Computed values

Calculations on a Zn atom (bonded to 5 O; 2.40 Å from the defect) at interstitial H (charge -1; as a hydroxyl; nearest metals Zn at 2.4 Å, Ga at 2.4 Å, Ga at 2.8 Å, Ga at 3.4 Å and Ga at 3.6 Å) in amorphous InGaZnO4 (cooled at 270 K/ps) with HSE06 on r²SCAN geometries (remark: such values missed their lab check; a learned potential made the glass; metals trap two of the electrons, and in HSE06 such forms are almost never as stable as charge +1; includes a lasting rearrangement of the glass) yield a ⁶⁷Zn NQCC (C_Q) of 7.8 MHz.